Computed values

TiO2 with a rutile-type crystal structure, (100) film at +1% biaxial strain, space group Pnn2, the ideal rutile cell's axes by DFT (PBEsol) (remark: not checked against measurements) -> unit-cell edge length a 4.540 Å, b 4.639 Å, lattice parameter c 2.969 Å, formula unit volume Vfu 31.26 Å³
dangling bond on a Si atom with two Si-Ge bonds and one Si-O bond near the interface of a HfO2/SiO2 gate stack on Si0.75Ge0.25(001) pseudomorphically strained to Si, 0.4 Å into the Si0.75Ge0.25 from interface 4, the lower (001) face of Si0.75Ge0.25 against SiO2, total charge +1, reaction: Si-H + H on an anion → bare Si + H2 by HISS (remark: one path at one site in one model; the reactants have a lower arrangement; the same calculation in HSE06 missed its lab check) -> energy of the initial configuration referenced to the lone neutral dangling bond, a free H2 molecule and a hole at the Si0.75Ge0.25 VBM -0.58 eV
the gas-phase silylation ZrCl4 + Si2H6 → Zr(SiH3)Cl3 + SiH3Cl by transition-state theory with Eckart tunneling on CCSD(T)//ωB97X-D3(BJ) (remark: not checked against measurements; its basis overbinds saddles with such heavy atoms, so the barrier is probably too low) -> base-10 logarithm of the limiting high-pressure rate constant k∞ in cm³ molecule⁻¹ s⁻¹ at 100 °C -36.2, base-10 logarithm of the limiting high-pressure rate constant k∞ in cm³ molecule⁻¹ s⁻¹ at 200 °C -31.5, base-10 logarithm of the limiting high-pressure rate constant k∞ in cm³ molecule⁻¹ s⁻¹ at 300 °C -28.5, base-10 logarithm of the limiting high-pressure rate constant k∞ in cm³ molecule⁻¹ s⁻¹ at 400 °C -26.3
a-GaZnO (Ga:Zn = 1:2), Zn atom (neighbours O at 2.04, 2.05, 2.07, 2.19 and 2.20 Å; nearest metal Ga at 2.84 Å; 4.2 Å from the defect) at an O vacancy (charge +1; the missing O was bonded to 2 Ga and 2 Zn; nearest metals Zn at 1.7 Å, Ga at 1.8 Å, Ga at 2.2 Å, Zn at 2.9 Å and Ga at 3.6 Å) by LAK on r²SCAN geometries (remark: a learned potential made the glass; this form is never the stable one in HSE06) -> s-projected atomic spin population (PAW sphere) 0.003 electrons, p-electron spin moment of the atom within its PAW sphere 0.000 electrons, d-orbital spin population in the atom's PAW sphere 0.001 electrons
Si-O bond breaking by H2O, with assistance from H3PO4, in the water-solvated Si(OSiH3)3-OSiH3 cluster model of SiO2, 3 extra explicit H2O, [etchant] = 1 M, associative alternative to the lowest pathway found by PBE0-D3(BJ)/SMD//B3LYP-D4 (remark: this method missed its lab check) -> Gibbs free energy barrier at 25 °C (largest rise from the reactants or any preceding minimum) 92.5 kJ mol⁻¹
indium gallium zinc oxide (InGaZnO4) [P2/m], complex formed by an oxygen vacancy and silicon substituting for gallium, ordered cation arrangement, O site bonded to 1 Ga and 3 In at 2.15 Å on average, net magnetization 0 μB (q = +3), 1 μB (q = +2) by hybrid DFT (HSE06) (remark: one charge is never the lowest (negative U); the pair isn't bound at some charges) -> (3+/2+) CTL above the VBM 2.71 eV, (3+/2+) CTL below the CBM 0.31 eV
the gas-phase reaction Ag(tfac) → Ag + tfac, tfac: trifluoroacetylacetonato by ωB97M-V//PBE0-D3(BJ) (remark: not checked against measurements) -> bond strength as the dissociation enthalpy at T = 298 K 265.5 kJ mol⁻¹, Gibbs free energy of reaction at 298 K and 1 bar 225 kJ mol⁻¹, Gibbs free energy of reaction at 500 K and 1 bar 197 kJ mol⁻¹, Gibbs free energy of reaction at 700 K and 1 bar 169 kJ mol⁻¹
HI on I-precovered Mo(110) (6.2 I/nm²), 1.12 nm² surface supercell by r²SCAN+rVV10//rev-vdW-DF2 (remark: the same calculation in rev-vdW-DF2 missed its lab check on clean surfaces) -> energy of adsorption (negative = exothermic) -0.32 eV